{"formula": "Si dangling bond (two O neighbors and one Si neighbor) near the interface between SiO₂ and Si₀.₇₅Ge₀.₂₅(110) pseudomorphically strained to Si", "case": "1.4 Å into the amorphous SiO2 from interface 1, total charge -1, reaction: Si-H + H in a bond of the channel → bare Si + H2", "xc": "DFT (r2SCAN)", "remark": "one path at one site in one model; the bonds that change differ from those named; the products have a lower arrangement; the same calculation in HSE06 missed its lab check", "energy of the final state relative to the neutral dangling bond alone, H2 in the gas and an electron at the conduction edge of Si0.75Ge0.25 [eV]": 0.91}
{"formula": "WBr₃⁺ + Cl dissociation pathway of isolated WClBr₃⁺", "xc": "ωB97M-V//ωB97X-D3(BJ)", "remark": "not checked against measurements; a ground state's spin is unsure", "D(0 K) [eV]": 3.89}
{"formula": "Rh(CH₂CHCH)(CO)₂* → Rh(CO)₂* + CH₂CHCH* on Rh(111) precovered with 9.9 O atoms/nm²", "case": "1.01 nm² of surface per periodic cell", "xc": "optB88-vdW//rev-vdW-DF2", "remark": "this method puts whole depositions too far uphill; the layer rearranges into a higher form than its reference, and a lower one may exist; the search may have missed a lower arrangement of the layer", "reaction energy for separately adsorbed reactants and products [eV]": -0.13}
{"formula": "amorphous TiO2", "case": "one H2O molecule, at one cell's bottleneck, centred 2.04 Å from the nearest atom of the undisturbed glass, closest contact H to O 1.59 Å", "xc": "r2SCAN+rVV10", "remark": "not checked against measurements; a learned potential made the glass; for the intact gas, which may also react with the glass; the gas only turns or shifts at the saddle; a lower path may be missing", "ETS − E_gas for permeation (TS: highest point of the easiest path through the glass, gas: free-gas reference state) [eV]": 1.40, "Ea for diffusion (highest transition state on the easiest route through the glass vs. the most stable site) [eV]": 1.98, "zero-point energy (ZPE) correction to the energy barrier for permeation [eV]": 0.12}
{"formula": "the reaction CH2OH* → CHOH* + H* on Mo/N-terminated β-Mo2N(001)", "xc": "rev-vdW-DF2", "remark": "this method missed its lab check; the program warned about an electronic state", "forward activation barrier from the adsorbed reactant [eV]": 0.70}
{"formula": "the gas-phase dissociative ionization e⁻ + SiH3Br → SiH3⁺ + Br + 2 e⁻", "xc": "B2GP-PLYP-D3(BJ)//ωB97X-D3(BJ)", "remark": "not checked against measurements", "0 K thermochemical threshold energy [eV]": 11.88}
{"formula": "M-phase (P21/c) HfO₂ (100) film with 6 layers of metal ions and vacuum on both sides", "case": "adsorbate density 3 H₂O/27 Å² on each face", "xc": "r2SCAN+rVV10", "remark": "not checked against measurements", "E_form from bulk monoclinic P21/c and free molecular H₂O at 0 K [meV per cation]": -128.8}
{"formula": "neutral Zr atom interacting with a neutral Te atom in vacuum", "case": "energies in the center-of-mass system, collision at zero impact parameter, lowest state found", "xc": "scalar-relativistic r2SCAN", "remark": "not checked against measurements", "r_min at 300 eV [Å]": 0.957, "r_min at 1000 eV [Å]": 0.704, "r_min at 3000 eV [Å]": 0.4995}
{"formula": "cyclo[C(C)CHCHCHCH](ads) on Ir(211)", "xc": "RPBE//rev-vdW-DF2", "remark": "the same calculation in rev-vdW-DF2 missed its lab check", "formation energy (reference species: CH₄(g), H₂(g)) [eV]": 7.08}
{"formula": "a-WO₃ surface (4.1 OH nm⁻²) representing the native oxide of tungsten", "case": "reaction [C2H3O2]* + MoO2Cl2 → Cl* + [C2H3O2]MoO2Cl at a full inhibitor layer of acetic acid (bound by AcOH + OH* → C2H3O2* + H2O; 3.4 per nm²), in-plane cell area 1.46 nm², pressure of the gas 10 Pa", "xc": "transition-state theory on ωB97M-V//r2SCAN+rVV10", "remark": "not checked against measurements; one patch of a glass that a learned potential made; with estimated vibrations", "log10 of the net turnover frequency in s⁻¹ at 250 °C, neglecting competing reactions": -11.1, "log10 of the net turnover frequency in s⁻¹ at 400 °C, neglecting competing reactions": -8.8, "log10 of the net turnover frequency in s⁻¹ at 550 °C, neglecting competing reactions": -7.3}
{"formula": "amorphous In-Ga-Zn oxide (In:Ga:Zn = 2:1:2)", "case": "In atom (with a share of the trapped electrons; neighbours O at 2.15, 2.19, 2.19 and 2.19 Å; nearest metal Zn at 2.76 Å; 1.76 Å from the defect) at an O vacancy (charge 0; the missing O was bonded to 1 In, 1 Ga and 1 Zn; nearest metals Zn at 1.7 Å, In at 1.8 Å, Ga at 2.4 Å, Zn at 2.9 Å and In at 3.2 Å)", "xc": "DFT (r2SCAN)", "remark": "not checked against measurements; a learned potential made the glass; with the core hole its sign may differ", "initial-state In 1s binding energy relative to the average for indium in the defect-free film [eV]": 0.00, "initial-state indium 1s core-electron binding energy minus that of the same atom without the defect [eV]": 0.46}
{"formula": "free-standing (100) slab of tetragonal (P42/nmc) Hf₀.₅Zr₀.₅O₂ with 8 cation layers", "case": "indexing basis (a, b, c) = (3.6, 3.6, 5.2) Å, interleaved Hf and Zr planes, 1×2 surface mesh, both faces bare", "xc": "PBEsol on r2SCAN+rVV10 geometries", "remark": "not checked against measurements", "polymorph energy of the bulk from which the slab was cut, measured from the monoclinic (P21/c) bulk [meV per cation]": 106.7}
{"formula": "aqueous Si-Si bond oxidation reaction Si(OH)F₂-SiH₃ + H₂O₂ (cluster model of silicon)", "case": "with 3 extra water molecules treated explicitly, 1 mol L⁻¹ etchant, oxidation via a multistep mechanism", "xc": "DLPNO-CCSD(T)/CBS//B3LYP-D4 plus ωB97M-V/SMD solvation", "remark": "this method missed its lab check; the change with temperature is unreliable", "log10 of the pseudo-first-order Eyring rate constant per bond in s⁻¹ at 80 °C and 1 mol/L etchant": -0.5}
{"formula": "a-Ta₂O₅ slab with 4.7 surface OH per nm²", "case": "reaction [C2H5O]* + HfCl4 → Cl* + [C2H5O]HfCl3 at a full inhibitor layer of ethanol (bound by EtOH + OH* → C2H5O* + H2O; 4.7 per nm²), in-plane cell area 1.27 nm², pressure of the gas 10 Pa", "xc": "transition-state theory on ωB97M-V//r2SCAN+rVV10", "remark": "not checked against measurements; from a constrained structure, not a true saddle; in the adsorbed product the ligand only bridges to the surface; one patch of a glass that a learned potential made; the products lie above the transition state; the slab has a lower form; the top may be a constrained point on the way into the layer; with estimated vibrations", "log10 of the reverse rate constant in s⁻¹ at 250 °C": 2.9}
{"formula": "a-InGaZnO₄ obtained at a quenching rate of 270 K ps⁻¹", "case": "Ga atom (bonded to 4 O; 3.62 Å from the defect) at an O vacancy holding one H (charge -1; as H on metal; the missing O was bonded to 2 In and 1 Ga; nearest metals Zn at 1.7 Å, In at 2.0 Å, In at 2.5 Å, Zn at 3.0 Å and Ga at 3.5 Å)", "xc": "HSE06 on r2SCAN geometries", "remark": "such values missed their lab check; a learned potential made the glass; it may ionize in a larger cell; metals trap two of the electrons, and in HSE06 such forms are almost never as stable as charge +1; the sign means little, as η is near 1", "NQCC C_Q for Ga-71 [MHz]": -18.3}
{"formula": "the reaction 3 Pt(MeCp)(CH3)3(g) + SiHCl3(g) → Pt3Si(s) + 3 cyclo[C(CH2)CHCHCHCH](g) + 2 C2H4(g) + 5 CH4(g) + 3 HCl(g)", "xc": "optB88-vdW//rev-vdW-DF2", "remark": "this method missed its lab check, putting depositions too far uphill", "reaction energy from total electronic energies [eV]": -0.85, "ΔG_rxn (200 °C, each gas at 1 bar) [eV]": -7.05, "ΔG_rxn (300 °C, each gas at 1 bar) [eV]": -8.20, "ΔG_rxn (400 °C, each gas at 1 bar) [eV]": -9.33}
{"formula": "short-circuited SrRuO₃/BaTiO₃/SrRuO₃ (001) capacitor with a tetragonal P4mm film and SrO-terminated electrodes", "case": "13 cation planes thick, ending in TiO2, cubic perovskite SrRuO3 strained to fit the film, abrupt single-domain model, planes counted from the interface that the polarization points away from", "xc": "r2SCAN+rVV10", "remark": "not checked against measurements", "mean net Bader charge on the cations of cation layer 7 [e]": 2.30, "mean net Bader charge on the cations of cation layer 8 [e]": 1.56, "mean net Bader charge on the cations of cation layer 9 [e]": 2.30, "mean net Bader charge on the cations of cation layer 10 [e]": 1.56, "mean net Bader charge on the cations of cation layer 11 [e]": 2.31, "mean net Bader charge on the cations of cation layer 12 [e]": 1.56}
{"formula": "single-atom Ru on a free-standing graphene monolayer with a 4-atom vacancy (central C + 3 first neighbours)", "case": "at its adsorption site", "xc": "r2SCAN+rVV10", "remark": "the spin state depends on the k-mesh", "μ_Ru (Hirshfeld) [μ_B]": 1.21, "M_tot [μ_B]": 0.99}
{"formula": "bare Mo(110) surface relative to amorphous TiO₂ with 4.1 OH nm⁻²", "case": "initial uptake of MoCl5 after the inhibitor (dimethylamino)trimethylsilane (100 Pa; a layer with a one-molecule gap in each cell wherever it stays), precursor pressure at the surface 10 Pa", "xc": "transition-state theory on optB88-vdW//r2SCAN+rVV10 (no better than guessing on published processes)", "remark": "r2SCAN+rVV10 missed its lab check on sticking probabilities; first steps on ideal surfaces, not a film's selectivity; one patch of a glass that a learned potential made; this approach missed its lab check on selectivity; uptake on Mo(110) may be too high; uptake on TiO2 is rough", "log10(R_Mo(110)/R_TiO₂) for uptake at 250 °C": 0.0, "log10(R_Mo(110)/R_TiO₂) for uptake at 400 °C": 0.3, "log10(R_Mo(110)/R_TiO₂) for uptake at 550 °C": 1.0}
{"formula": "TiSi₂", "sg": "Fddd", "case": "hydrogen at an interstitial site, in equilibrium with H₂ at 1 bar, compound phases excluded", "xc": "RPBE on rescaled r2SCAN geometries", "remark": "not checked against measurements", "log₁₀ ceq (dissolved H atoms per host atom, T = 100 °C)": -12.6, "log₁₀ ceq (dissolved H atoms per host atom, T = 400 °C)": -8.4, "log₁₀ ceq (dissolved H atoms per host atom, T = 800 °C)": -6.5}
{"formula": "C₂H₅* dissociation to CH₃* + CH₂* on Al₃Ti(110)-Al", "xc": "RPBE//rev-vdW-DF2", "remark": "not checked against measurements", "reaction energy for separately adsorbed reactants and products [eV]": 0.33}
{"formula": "Cl_O in amorphous In-Ga-Zn-O (In:Ga:Zn = 3:1:1)", "case": "where the host O had bonds of 1.83 Å to Ga and 2.07 and 2.20 Å to In, Fermi level at the bottom of the conduction band, with respect to 1/2 Cl₂ and 1/2 O₂", "xc": "DD-PBE0", "remark": "a learned potential made the glass; not checked against measurements; one site in one model", "E_f (q = +1) [eV]": 1.92}
{"formula": "F-doped silicon oxide (SiOF) with 7 at.% F (amorphous Si₃₆F₈O₆₈ model)", "case": "reaction Si-F + HF → Si-F + HF of one molecule with one Si-F bond, at one 1.58 Å bond picked as typical, with the attacked Si bonded to F at 1.58, O at 1.60, O at 1.61 and O at 1.61 Å, and the leaving F to 1 Si, with the molecule beside it, before it reacts", "xc": "r2SCAN+rVV10", "remark": "the glass is a bond-switching model", "distance between the attacked Si and the leaving F [Å]": 1.59, "Si···F separation of the attacked centre and the guest molecule's F [Å]": 3.77, "separation between the incoming molecule's F and the transferred H [Å]": 0.94, "interatomic distance between the departing F and the migrating H [Å]": 2.43}
{"formula": "Si₃₀C₁₀O₅₅H₃₀ supercell representing OSG (SiCOH) with 1 terminal methyl per 3 Si", "case": "reaction Si-O + H2O → Si-OH + H-O of one molecule with one Si-O bond, single reaction site picked for a low TS: breaking bond 1.62 Å, first shell of attacked Si 4 O, first shell of leaving O 2 Si, angle at leaving atom 122°", "xc": "PBE0-D3(BJ) on r2SCAN+rVV10 geometries", "remark": "not checked against measurements; the glass is a bond-switching model", "pre-reactive complex energy relative to the separated reactants (free molecule and empty glass) [eV]": -0.38}
{"formula": "4H-SiC", "case": "vacancy–fluorine complex (V_C–F_C), 4H polytype, charge +3, on the C site with 4 Si at 1.89 Å and the C site with 4 Si at 1.88 to 1.90 Å, atom: Si with 2 C at 1.93 to 1.94 Å and 1 Si at 2.36 Å, 1.4 Å from the defect", "xc": "DFT (r2SCAN)", "remark": "the vacancy's electrons may be shared out unevenly", "net Bader charge on Si in the ground state [e]": 1.09, "Bader charge difference Δq of Si (defective minus pristine crystal) [e]": -1.64}
{"formula": "reaction of Si(NH₂)₃-NH₂ (Si3N4 cluster model) with two HF in water to break the Si–N bond", "case": "3 additional explicit water molecules, 1 M preassociated etchant, associative pathway", "xc": "LC-ωPBE-D3(BJ)/SMD//B3LYP-D4", "remark": "this method missed its lab check", "G(reactant complex) − G(separated reactants) at 25 °C [kJ mol⁻¹]": -21.1, "first transition-state free energy referenced to the reactants at infinite separation (silicon–fluorine bond formation, 25 °C) [kJ mol⁻¹]": -1.8, "ΔG for forming the first intermediate, an adduct, from the separate reactants at 25 °C [kJ mol⁻¹]": -52.4, "ΔG(TS2, 2 H transfers) vs. separated reactants at 25 °C [kJ mol⁻¹]": -51.7, "Gibbs free energy change from the separated reactants to the second intermediate, an adduct, at 25 °C [kJ mol⁻¹]": -92.8, "Gibbs free energy of TS3 (Si-N bond cleavage) relative to the separated reactants at 25 °C [kJ mol⁻¹]": -46.2}
{"formula": "neutral Be atom interacting with a neutral Ru atom in vacuum", "case": "ΔE = E_pair − ΣE_atom, lowest electronic state identified", "xc": "scalar-relativistic LDA", "remark": "not checked against measurements", "potential energy of interaction with the atoms 0.9 Å apart [eV]": 43.56, "potential energy of interaction with the atoms 1 Å apart [eV]": 25.24, "potential energy of interaction with the atoms 1.1 Å apart [eV]": 14.74, "potential energy of interaction with the atoms 1.2 Å apart [eV]": 8.031, "potential energy of interaction with the atoms 1.3 Å apart [eV]": 3.894, "potential energy of interaction with the atoms 1.4 Å apart [eV]": 0.848}
{"formula": "the aqueous cleavage of the Si-N bond of Si(NH2)2(OH)-NHSiH3 (a cluster model of silicon nitride) by water (helped by HF)", "case": "3 further explicit waters, etchant at 1 mol/L, associative path", "xc": "ωB97M-V/SMD//B3LYP-D4", "remark": "this method missed its lab check", "G(reactant complex) − G(separated reactants) at 25 °C [kJ mol⁻¹]": 0.6, "first transition-state free energy referenced to the reactants at infinite separation (silicon–oxygen bond formation, 25 °C) [kJ mol⁻¹]": 17.5, "ΔG for forming the first intermediate, an adduct, from the separate reactants at 25 °C [kJ mol⁻¹]": 2.5, "Gibbs free energy change from the separated reactants to the second intermediate, an adduct, at 25 °C [kJ mol⁻¹]": -6.9, "ΔG(TS3, 2 H transfers) vs. separated reactants at 25 °C [kJ mol⁻¹]": 20.5, "ΔG(separated reactants → adduct IM3) at 25 °C [kJ mol⁻¹]": -31.4}
{"formula": "the reaction Al(CH3)3Cl* + TiCpCl2* → Ti(CH3)CpCl2* + Al(CH3)2Cl* on Al-terminated γ-TiAl(110)", "xc": "harmonic transition-state theory on r2SCAN+rVV10//rev-vdW-DF2", "remark": "the same calculation in rev-vdW-DF2 missed its lab check on barriers; the energy of spin polarization is rev-vdW-DF2's; only an estimate, as no saddle converged; the slab's lower magnetic state isn't used", "base-10 logarithm of the per-site reverse rate constant in s⁻¹ at 300 °C and unit coverages": 0.4}
{"formula": "the gas-phase dissociative electron attachment e⁻ + HfCl3(dmp) → HfCl2(dmp)⁻ + Cl", "case": "dmp: 3-dimethylaminopropyl", "xc": "B2GP-PLYP-D3(BJ)//ωB97X-D3(BJ)", "remark": "not checked against measurements", "0 K thermochemical threshold energy [eV]": 4.84}
{"formula": "Al(CH₂CHCH₂)I on the mixed aluminum/iridium-terminated IrAl (110) surface", "xc": "r2SCAN+rVV10//rev-vdW-DF2", "remark": "the same calculation in rev-vdW-DF2 missed its lab check", "formation energy taking Al(s), CH₄(g), HI(g) and H₂(g) as the reference states [eV]": -0.56}
{"formula": "rebonded SB steps on clean Si(001)-(2×1)", "case": "reaction SiH4(g) → SiH3* + H* (dissociative adsorption) at two neighbouring rebonded atoms at a step's foot (bare Si and bare Si), cell cross-section 4.73 nm² parallel to the surface", "xc": "RPBE//r2SCAN+rVV10", "remark": "not checked against measurements; the steps were kept buckled, though a level form with spins is lower in some methods", "E_ads of the unreacted molecule (negative = bound) [eV]": 0.03}